B1WC run on Mg3ZnSTeSe2 (space group Amm2), on the lattice of Cd3ZnSTeSe2 finished: calculated band gap = 1.74 eV
LDA run on rhombohedral SnNi4 (space group R-3m, No. 166) finished: net moment = 0.30 μB per atom
r2SCAN run on hexagonal PdPtMg4Ge2 (space group P-6m2, No. 187) finished: density of states within about 0.2 eV of the Fermi level = 0.220 states/eV per atom
HSE12s run on tetragonal Co2Pt5Zr (space group I4/mmm, No. 139), ferromagnetic configuration finished: net moment = 0.70 μB per atom